Calculated properties

formula & case & method & remark & result \\
\hline
N dopant on the O site at the 180° (010) domain wall in orthorhombic Pca2_1 HfO2 & with the tetragonal pattern kept and the polar layers in register, at -2% biaxial strain across the polar axis, charge -1, defect at (0.25, 0.75, 0.25) of the non-polar parent's cell, 3-fold O site, one defect per 52 Å² of wall & PBEsol on r²SCAN+rVV10 geometries & not checked against measurements; the wall slides freely from some places; the wall is held partway through a step, so it depends on the defects' spacing; uncorrected for its images' field, which can attract the wall & E_bind (defect–wall, positive when attractive) 0.392 eV \\
wurtzite AlN with Mg on an Al site paired with a vacant N site at the 180° domain wall on (11-20) & armchair inversion domain wall, net defect charge +2, positions (0.333, 0.667, 0) and (-0.333, 0.333, 0) in the non-polar parent unit cell, 107 Å² of wall per defect pair & r²SCAN on r²SCAN+rVV10 geometries & not checked against measurements; uncorrected for its images' field, which can attract the wall & E_bind (defect–wall, positive when attractive) 0.296 eV; unsigned energy difference of the defect between the two domains 0.000 eV \\
Sc dopant on the Zr site at the 180° (010) domain wall in orthorhombic Pca2_1 ZrO2 & sign-flipped tetragonal distortion, zero polar-layer shift, Pbca-like at the wall, q = -1, defect at x = 0, y = 0, z = 0 of the nonpolar parent cell, areal density 1/(54 Å²) on the wall & HSE06 on r²SCAN+rVV10 geometries & not checked against measurements; uncorrected for its images' field, which can attract the wall & E_bind (defect–wall, positive when attractive) 0.026 eV; unsigned energy difference of the defect between the two domains 0.001 eV \\
Cr substituting for Ga at the 180° domain wall on (10-10) in wurtzite GaN & IDB* zigzag wall, q = 0, 99 Å² of wall per defect & HSE06 on r²SCAN+rVV10 geometries & not checked against measurements & E_bind (defect–wall, positive when attractive) 0.269 eV; unsigned energy difference of the defect between the two domains 0.000 eV \\